Crystal & Space group & expt. & Method & Result \\
\hline
bcc argon & - & Ar (fcc, Fm-3m): band gap = 14.2 eV & HSE06+D3 & calculated minimum direct band gap 10.19 eV; total energy with respect to the face-centered cubic phase 3.45 meV per atom \\
V2AgO6 & No. 2 & - & DFT (PBEsol) & volume per atom 13 Å³/atom \\